Simulation summary

an extra La atom in amorphous AlN, mean over cells' lowest sites
functional: HSE06 on r²SCAN geometries
remark: not checked against measurements; a learned potential made the glass
transition level above valence band (+3/+1): 1.70 eV